Computed values

| formula | case | theory | remark | transition level above valence band of Si (0/-1) [eV] |
|---|---|---|---|---|
| Si dangling bond (backed by three O) near the interface of SiO2 on Si(001) under 1.5% biaxial tension | 3.6 Å into the amorphous SiO2 from interface 2 | HISS | one site in one model; one charge is only metastable; the same calculation in HSE06 missed its lab check | 2.16 |
| HfO2 over a SiO2 interfacial layer on Si(110) | Si dangling bond (backed by three Si, a centre of the Pb family) near the interface, 0.8 Å into the Si from interface 1, the upper (110) face of Si against SiO2 | TASK | one site in one model; the same calculation in HSE06 failed its lab check | 0.72 |